Computed values

[DFT (r2SCAN)] ScZrZn2 (P4/mmm), (110) surface, 6.9 Å film: WF = 3.88 eV